Calculated properties

When CsMoF7 in Pa-3 is calculated with hybrid DFT (HSE06), the calculated minimum direct energy gap is 5.36 eV and the calculated band gap in the presence of spin-orbit coupling is 5.33 eV. We ran hybrid DFT (HSE06) on PaZrMoO$_6$ in P$\bar{3}$1c and found that its calculated minimum direct energy gap is 3.04 eV. When NaAg$_2$SbS$_4$ in I$\bar{4}$2m is calculated with hybrid DFT (HSE06), the calculated minimum direct energy gap is 1.84 eV, the calculated band gap in the presence of spin-orbit coupling is 1.83 eV and the calculated SOC-corrected minimum direct gap is 1.83 eV. When MgTiRhIn in F-43m is calculated with hybrid DFT (HSE06), the calculated minimum direct energy gap is 1.62 eV and the calculated band gap in the presence of spin-orbit coupling is 0.79 eV.